Within PBEsol ΔSCF on r2SCAN+rVV10 geometries, an N atom (bonded to H, N and C) of intact adsorbed benzotriazole on pristine monoclinic ZrO$_2$(-111) (surface concentration Γ = 0.75 nm⁻²) (remark: not checked against measurements) is found to have a core-level N 1s binding-energy shift (relative to N bonded to H, C and N in gaseous benzotriazole) of 0.50 eV. Within HSE06 ΔSCF, an N atom (bonded to 2 Si at 1.73 to 1.75 Å and 1 Ga at 1.94 Å; 0.0 Å from the defect's centre; 1.2 Å into the amorphous Si3N4 from the interface at the Ga face (0001) of GaN) at an N dangling bond (backed by two Si and one Ga) (charge -1; 1.2 Å into the amorphous Si3N4 from the interface at the Ga face (0001) of GaN) in a stack of slab of GaN with Si$_3$N$_4$-covered polar faces (remark: atoms' shifts narrowly missed their lab check; one small model of the interface) is found to have a N 1s CLS vs. the same atom with the defect absent of -2.54 eV. An N atom (in C4H12NSi; bonded to 2 C and Si) of the adsorbed product of the step SiH2(NEt2)2 → SiH2(NEt2)* + NEt2* on clean Ge(100)-p(2×2) with buckled dimers (surface concentration Γ = 0.78 nm⁻²) was studied in PBEsol ΔSCF on r2SCAN+rVV10 geometries (remark: not checked against measurements; the product may have lower forms), where its ΔBE(N 1s) relative to N bonded to 2 C and Si in vapor-phase SiH2(NEt2)2 equals -0.77 eV. Within PBEsol ΔSCF on r2SCAN+rVV10 geometries, an N atom (in C8H26HfN4; bonded to 2 C and Hf; one of 2 alike) of reacted Hf(NMe2)4 (turned into C8H26HfN4 (with H2 from the slab, on O)) on AlN(0001) with OH (θ = 3/4) and H$_2$O (θ = 1/4) coadsorbed on separate top-layer Al atoms (surface concentration Γ = 1.00 nm⁻²) (remark: not checked against measurements; the slab has an unscreened polarization field; the surface is metastable, as it has a lower form; other products may be lower) is found to have a N 1s core-level shift with respect to N bound to 2 C and Hf in gas-phase Hf(NMe2)4 of 0.62 eV. Within CCSD(T) with a fixed core hole on r2SCAN+rVV10 geometries, an N atom (bonded to 2 H and C) of gaseous ethylamine (EtNH2) (isolated-molecule calculation) is found to have a nitrogen 1s core-electron binding energy shift (ΔCEBE) from N bonded to 3 H in gaseous NH$_3$ of -0.61 eV. Within HSE06 ΔSCF on r2SCAN+rVV10 geometries, an N atom (bonded to 2 C and Zr; one of 2 alike) of intact adsorbed ZrCp(NMe2)3 on amorphous Si$_3$N$_4$ surface with 4.3 NH$_2$ and 4.3 NH groups per nm² (surface concentration Γ = 0.86 nm⁻²) (remark: not checked against measurements; one small patch, and a learned potential made the glass; the surface is metastable, as it has a lower form; partly dissociated, with a bond stretched by over 18%; a bond of the surface opens) is found to have a nitrogen 1s core-level binding-energy shift relative to gas-phase CpZr(NMe2)3 N bonded to 2 C and Zr, averaged over 3 atoms of -0.45 eV. A lithium interstitial paired with a boron-on-gallium substitution in GaN (gallium nitride) (charge +1, atom: N with 1 B at 1.68 Å, 3 Ga at 2.01 to 2.05 Å and 1 Li at 2.29 Å, 1.7 Å from the defect) was studied in r2SCAN ΔSCF (remark: such values missed their lab check), where its N 1s BE shift vs. pristine crystal equals 0.69 eV, its initial-state term of ΔE$_B$(N 1s) (defective minus perfect crystal) equals 0.76 eV and its core-hole screening component of the nitrogen 1s XPS chemical shift vs. the defect-free crystal equals -0.07 eV. An N atom (in C2CoNO3; bonded to O and Co) of the adsorbed product of the step Co(CO)3(NO) → Co(CO)2(NO)* + CO on OH-terminated m-HfO$_2$(-111) (terminal OH: 2.3 nm⁻², bridging OH: 2.3 nm⁻²) (surface concentration Γ = 0.76 nm⁻²) was studied in r2SCAN ΔSCF on r2SCAN+rVV10 geometries (remark: not checked against measurements; the product may have lower forms; less sure, as electrons probably drifted into a level that the hole pulls down), where its binding-energy shift ΔE$_b$ of the N 1s photoemission peak, taking N attached to both O and Co in gas-phase Co(CO)$_3$(NO) as zero equals -1.89 eV and its final-state (screening) part of the N 1s shift relative to N bonded to O and Co in gaseous Co(CO)$_3$(NO) equals -1.34 eV.